Simulation summary

According to PET-MAD-S 1.6 (machine-learned potential), Hg2Mg2STe3 (Pmm2) has a volume per atom of 31.8 A^3/atom.